DFT results

[r2SCAN meta-GGA] Lu3YB4 (space group R-3m): density = 8.74 g/cm³, energy above competing phases = 56 meV/atom, cohesive energy = 5.76 eV/atom, states at Fermi level = 0.44 per eV per atom